DFT results

formula & space group & functional & remark & result \\
\hline
Pb$_{12}$Ti$_{11}$RuO$_{35}$F & No. 42 & r²SCAN & the magnetic order is undecided & maximum on-site magnetic moment 0.58 Bohr magnetons; μ_0M_s 0.01 T; energy by which FM order is favored over the best competing order 0.0 meV per magnetic atom \\
K12Ir4O17 & Pmm2 & r²SCAN & the magnetic order is undecided & maximum on-site magnetic moment 0.66 Bohr magnetons; μ_0M_s 0.08 T; energy by which FM order is favored over the best competing order -3 meV per magnetic atom \\
EuZnIn$_{12}$Se$_{7}$S$_{7}$ & No. 146 & r2SCAN+rVV10 & the magnetic order is undecided & maximum on-site magnetic moment 6.86 Bohr magnetons; μ_0M_s 0.10 T; energy by which FM order is favored over the best competing order 0.0 meV per magnetic atom \\
CrTi$_{23}$O$_{48}$ (chromium titanium oxide) & No. 8 & r2SCAN+U & the magnetic order is undecided & maximum on-site magnetic moment 1.69 Bohr magnetons; μ_0M_s 0.03 T; energy by which FM order is favored over the best competing order 0.0 meV per magnetic atom \\
BaY2MnO5 & Pnma & r2SCAN+U & - & maximum on-site magnetic moment 3.95 Bohr magnetons; μ_0M_s 0.00 T; energy by which FM order is favored over the best competing order -2 meV per magnetic atom \\
Mo$_{11}$N$_{16}$ (molybdenum nitride) & No. 166 & r²SCAN & the magnetic order is undecided & maximum on-site magnetic moment 0.41 Bohr magnetons; μ_0M_s 0.00 T; modulus of the electron spin polarization P(E$_{F}$) 0.00 %; energy by which FM order is favored over the best competing order -3 meV per magnetic atom \\
Ag7Ga8RuTe4S12 & P1 & r²SCAN & - & maximum on-site magnetic moment 1.87 Bohr magnetons; μ_0M_s 0.00 T; energy by which FM order is favored over the best competing order -27 meV per magnetic atom \\
MnTi$_{3}$O$_{8}$ (manganese titanium oxide) & No. 12 & r2SCAN+U & the magnetic order is undecided & maximum on-site magnetic moment 2.66 Bohr magnetons; μ_0M_s 0.23 T; energy by which FM order is favored over the best competing order 0.0 meV per magnetic atom \\
Fe-Rh-Al compound Fe$_{2}$Rh$_{3}$Al & No. 164 & r²SCAN & - & maximum on-site magnetic moment 3.41 Bohr magnetons; μ_0M_s 1.30 T; modulus of the electron spin polarization P(E$_{F}$) 77 %; energy by which FM order is favored over the best competing order 6 meV per magnetic atom \\
Ag20Bi3RuF32 & I-4, #82 & r²SCAN & the magnetic order is undecided & maximum on-site magnetic moment 3.43 Bohr magnetons; μ_0M_s 0.08 T; energy by which FM order is favored over the best competing order 0.0 meV per magnetic atom \\
MnGe$_{2}$O$_{6}$ & No. 136 & r2SCAN+U+rVV10 & - & maximum on-site magnetic moment 2.59 Bohr magnetons; μ_0M_s 0.42 T; energy by which FM order is favored over the best competing order 1 meV per magnetic atom \\
Mn$_{2}$TiO$_{5}$ (manganese titanium oxide) & No. 36 & HSE06 & - & maximum on-site magnetic moment 3.32 Bohr magnetons; μ_0M_s 0.00 T; energy by which FM order is favored over the best competing order -2 meV per magnetic atom \\